DFT results

At the PBEsol level, LiH₃N₃C₃O₃Cl (R3m, no. 160) shows an elastic tensor component C33 of 17.84 GPa, an elastic tensor component C44 of 1.77 GPa and a Poisson's ratio (Voigt–Reuss–Hill average) of 0.370.

According to HSE06+D3(BJ), TiMoS₂Te₂ (P3m1, no. 156) has a theoretical direct band gap of 1.107 eV.

At the r2SCAN level, Al₄PAsSb₂ (I4̄2m, no. 121) shows a ρ_calc of 3.747 g/cm^3, a mean nearest-neighbor separation of 2.503 Å, a unit-cell edge length a of 5.881 Å, a unit-cell parameter c of 23.44 Å and an average nearest-neighbor distance at the 4-coordinate Al site of 2.547 Å.

According to GFN1-xTB (tight binding), 4H-germanium (+4.5% shear strain between [11-20] and [1-100]) has a theoretical VBM–CBM gap of 0.00 eV.

At the MACE-MPA-0 (machine-learned potential) level, YMn₂Ga₂ (I4/mmm, no. 139) (remark: not the ground state) shows a Hill-averaged shear modulus G_H of 32.73 GPa, a Young's modulus E in the Hill approximation of 86.57 GPa, an elastic tensor component C11 of 91.94 GPa, an elastic tensor component C12 of 77.45 GPa, an elastic tensor component C13 of 63.47 GPa and an elastic tensor component C33 of 145.8 GPa.

According to HSE06, TiPt₄Cu (F4̄3m, no. 216) has a theoretical VBM–CBM gap of 0.00 eV.

According to r2SCAN, nickeline (NiAs) (P63/mmc) (+3% biaxial strain in the (10-10) plane) has a theoretical VBM–CBM gap of 0.00 eV. Experiment gives unstrained NiAs (niccolite, P63/mmc) a band gap of 0 eV (metallic, no gap).

At the GW (G0W0 from r2SCAN) level, a 2D sheet of Ge₂SeTe shows a theoretical VBM–CBM gap of 0.96 eV.

According to EAM (force field), Co3PtNi2 (I41/amd) has a cell volume per atom of 11.4 Å3/atom.

At the r2SCAN level, K₃MoTe₄ (I4̄3m, no. 217) shows a N(E) within ~0.2 eV of E_F of 0.436 states/eV per atom, a spin polarisation of the electronic states near the Fermi level of 100 % and a max. atomic spin moment m_s of 0.975 μ_B.

At the MS1 level, YSeCl (Pmmn, no. 59) shows an absorption edge at α = 10 μm⁻¹ of 3.504 eV, an optical reflectance for 589 nm light of 15.70 %, a n at 589 nm of 2.312, a k (589 nm) of 0.000, a n at 193 nm of 2.218 and a k (193 nm) of 1.047.

At the PBEsol level, In2Ge2Te7 (C2/m) shows a theoretical VBM–CBM gap of 0.00 eV.

At the LDA level, W₂V₂S₅Te₃ (Pm, no. 6) (-2.25% biaxial strain in the (100) plane) shows a N(E) within ~0.4 eV of E_F of 0.555 states/eV per atom.

At the vdW-DF level, HfPd₂O₆ (P3̄1m, no. 162) shows a harmonic mean of the directional hole effective masses of 1.593 m0, a Hill-averaged shear modulus G_H of 86.40 GPa, a Young's modulus E in the Hill approximation of 223.5 GPa, an elastic tensor component C11 of 304.3 GPa and an elastic tensor component C12 of 133.1 GPa.

At the PBEsol level, thortveitite-type zinc pyrovanadate (+5.4% shear strain between [010] and [100]) (remark: doubtful: it relaxed to a cell whose proportions differ from the given one's by over 8%) shows a harmonic mean of the directional hole effective masses of 2.435 m0, an energy difference ΔE with respect to the unstrained lattice of 2.442 meV/atom and a tangential stress of 1.225 GPa.

At the CHGNet 0.3.0 (machine-learned potential) level, V₃GeN (Cmcm, no. 63) (+2.4% biaxial strain in the (001) plane) shows a cell volume per atom of 12.2 Å3/atom.

At the PBEsol level, ScGe3 (Cmcm) shows a cell volume per atom of 18.0 Å3/atom.

At the r2SCAN+D3(BJ) level, C₄₈H₂₀Cl₄ (P1̄, no. 2) (at 2 GPa) shows a theoretical VBM–CBM gap of 2.00 eV.

According to vdW-DF3-opt2, Ba₆ScPbO₂ (P4/mmm, no. 123) (P4/mmm order with 33% unlike pairs) (remark: doubtful: it includes the strain energy of another functional's geometry) has a total energy with respect to the Fm3̄m-ordered phase of -0.101 meV/atom.

According to r2SCAN, TiNi₃Ge₂ (P6₃/mmc, no. 194) (-0.8% uniaxial strain along [0001]) has a theoretical VBM–CBM gap of 0.00 eV.

According to PET-MAD-S 1.6 (machine-learned potential), NaSnF₂Br (P2₁/m, no. 11) has a cell volume per atom of 20.7 Å3/atom.

According to RPA@r2SCAN, Ti₄GaC₂O (P6̄m2, no. 187) has a formation energy of -1.33 eV/atom.

According to SevenNet-l3i5 (machine-learned potential), Zr₄NiGa (P4/mcc, no. 124) (at 6 GPa) has a cell volume per atom of 18.8 Å3/atom.

According to SOGGA11, Mg3P2 (C2/m) has an electron effective mass of 0.42 m0.